When Mg2AlBO4F2 in Pnma is calculated with r2SCAN, the mass per unit volume is 3.48 g/cm^3, the energy relative to competing phases is 55 meV atom⁻¹ and the cohesive energy is 5.85 eV per atom.
When the (01-15) MnF3 surface in R-3 is calculated with r²SCAN+U (remark: perhaps lowered by a distortion), the γ_surf is 0.63 J m-2.
We ran r2SCAN on W4B in Imm2 and found that its atomic volume is 13.8 Å^3/atom.
We ran r2SCAN on ordered Ta2.5Nb0.5C2 in C2/m and found that its compression modulus is 273 GPa.
We ran PBEsol on Nb2Fe in I4/mmm and found that its shear modulus is 42 GPa and its Young's modulus is 119 GPa.
When Cu2SiO4 in I41/amd is calculated with r²SCAN+U, the energy by which the lowest altermagnetic ordering is favored over its best non-AM competitor is -9.0 meV per magnetic atom.
We ran r²SCAN+rVV10 on PtSe2 in Pbcn (no spin) and found that its mass per unit volume is 9.40 g/cm^3, its cohesive energy is 4.06 eV per atom and its N(E_F) is 0.564 per eV per atom. Experiment gives PtSe2 (P-3m1) a density of 9.53 g/cm³.
We ran r²SCAN+rVV10 on Na2MgSc2Te5 in P3m1 and found that its compression modulus is 37 GPa.
We ran r²SCAN+DMFT at 600 K with a fixed double counting, paramagnetic on ScZr3Fe3RuSn4 in Pm (double counting: fixed, bands: r2scan, kelvin: 600) and found that its DMFT gap in the paramagnetic phase is 0.0 eV, its largest dynamically screened local magnetic moment along a single axis in the paramagnetic phase (DMFT) is 1.54 μ_B and its largest instantaneous local magnetic moment along one axis from DMFT is 2.20 μ_B.
We ran r2SCAN on Ti15Mn8Co8Ga in I4mm and found that its shear modulus is 83 GPa and its Young's modulus is 214 GPa.
When Lu2NiO5 in C2/m is calculated with r²SCAN+U, the atomic volume is 11.9 Å^3/atom.
When BaCu2 in P6/mmm is calculated with the learned potential PET-MAD, at its own relaxed structure and not DFT's, the mean atomic volume of the MLFF-optimized structure is 23.95 Å^3/atom, the E_f (MLIP energies, MLIP-relaxed geometries) is 0.004 eV per atom and the ML-potential decomposition energy (negative if stable, all structures relaxed with the same potential) is 52 meV atom⁻¹.
When AuGeSe3 in P-1 is calculated with r²SCAN+rVV10, the heat of formation is -0.19 eV per atom.
When SnIr2O7 in C2/c is calculated with HSE06+D3, the atomic volume is 10.8 Å^3/atom.
We ran r²SCAN+rVV10 on Bi2PdHfO6 in P21/c and found that its atomic volume is 14.3 Å^3/atom.
When LaNiB in P-1 is calculated with r2SCAN, the atomic volume is 16.8 Å^3/atom.